Calculated properties

[PBEsol on rescaled r2SCAN geometries] TiAl3 (I4/mmm), C trapped at a vacancy of Al, the lowest of the inequivalent Al sites (remark: not checked against measurements): log10 of the vacancies per host atom needed to trap half of the C (100 °C) = -7.4, log10 of the vacancies per host atom needed to trap half of the C (400 °C) = -4.5, log10 of the vacancies per host atom needed to trap half of the C (800 °C) = -3.2